Calculated properties

1. near-interface V_O, SiO2 on Si-strained Si0.5Ge0.5(001), 0.9 Å into the Si0.5Ge0.5 from interface 1, total charge 0, reaction: among the atoms of Si-Si + NH3, a step that breaks N-H and forms Si-H: hybrid DFT (HSE06) (remark: one path at one site in one model; not checked against measurements) energy of the reaction-path starting point relative to the neutral site and NH3 at infinite separation -0.14 eV, energy of the reaction-path end point relative to the neutral site and NH3 at infinite separation -0.51 eV